First-principles data

HSE06 ΔSCF on r2SCAN+rVV10 geometries predicts that a surface Zr atom (bonded to 6 O, and to Cl of the adsorbate; 1.4 Å below the adsorbate-free surface's top heavy atom; one of 3 alike) beside intact adsorbed Si2Cl6 on pristine (-111) facet of m-ZrO2 (surface concentration Γ = 0.75 nm⁻²) (remark: its lab check passed, but had no case like this; at best metastable, as a reacted form is lower; less sure for a transition metal in a compound) has a core-level Zr 3d5/2 binding-energy shift (relative to the substrate's own line) of 0.09 eV.